First-principles data

compound & case & functional & remark & result \\
\hline
amorphous In$_2$O$_3$ (a-In$_2$O$_3$) & O atom (bonded to 3 In; to 4 In without the defect; 3.44 Å from the defect) at an O vacancy holding one H (charge +1; as H on metal; the missing O was bonded to 4 In; nearest metals In at 1.8 Å, In at 2.6 Å, In at 2.6 Å, In at 3.6 Å and In at 3.6 Å) & DFT (r2SCAN) & such values missed their lab check; a learned potential made the glass; includes a lasting rearrangement of the glass & quadrupole coupling C_Q of ¹⁷O 5.12 MHz; field-gradient asymmetry η 0.11 \\
reduced-density amorphous InGaZnO$_4$ (ρ = 5.53 g cm⁻³) & O atom (bonded to 1 In, 1 Ga and 1 Zn; 3.56 Å from the defect) at an O vacancy holding one H (charge +1; as H on metal; the missing O was bonded to 1 Ga and 2 Zn; nearest metals Ga at 1.7 Å, Zn at 2.0 Å, Ga at 3.0 Å, Zn at 3.1 Å and Ga at 3.7 Å) & LAK on r2SCAN geometries & such values missed their lab check; a learned potential made the glass & quadrupole coupling C_Q of ¹⁷O 3.56 MHz \\
In-Zn-O in the amorphous phase (In:Zn at. ratio 1:3) & O atom (bonded to 2 In and 2 Zn at 1.90 to 2.18 Å), sample 3, generated by quenching, no defect introduced & r2SCAN with semicore states & such values missed their lab check; a learned potential made the glass; the sign means little, as η is near 1 & quadrupole coupling C_Q of ¹⁷O 1.97 MHz \\
amorphous In-Ga-Zn oxide (In:Ga:Zn = 4:1:1) & O atom (bonded to 2 In and 1 Ga; 3.99 Å from the defect) at interstitial H (charge +1; as a hydroxyl; nearest metals In at 2.4 Å, In at 2.6 Å, In at 2.7 Å, Zn at 2.7 Å and In at 3.1 Å) & HSE06 on r2SCAN geometries & such values missed their lab check; a learned potential made the glass & quadrupole coupling C_Q of ¹⁷O 4.77 MHz \\